Simulation summary

HoZnSiH [P4/nmm] by r2SCAN (remark: 4f levels left out) → calculated band gap 0.00 eV
FeNiGe [P6_3/mmc] by r2SCAN → calculated band gap 0.00 eV
LuHgIn2 [P4/mmm] by r2SCAN → calculated band gap 0.00 eV
CsNaAs2 [C222_1] by HSE06 → calculated band gap 0.56 eV
CsSbSe2 [C2/c] by G0W0 with spin-orbit coupling → calculated band gap 2.72 eV
KInO2 [Fd-3m] by r2SCAN → calculated band gap 2.31 eV
Li2Si3B2O10 [C2] by PBE0 → calculated band gap 8.87 eV
Cd2InAsTe [R3m] by r2SCANh → calculated band gap 0.68 eV
K2PdBrF3 [Amm2] by HSE06 → calculated band gap 2.57 eV
TlAsF4 [P2_1/m] by HSE06 → calculated band gap 5.62 eV
BiCdI2 [R-3m] by HSE06 → calculated band gap 0.54 eV
tetragonal KBiTi2O6 [P4mm] by HSE06 → calculated band gap 3.43 eV; vs measured: K0.5Bi0.5TiO3 (alloy, P4mm): optical gap 3.01 eV (ceramic, direct, (αhν)^2 plot, UV-visible Tauc plot)